Simulation summary

* Al2GeSiO7 (Cm): GW (G0W0@PBE) computed direct band gap 6.483 eV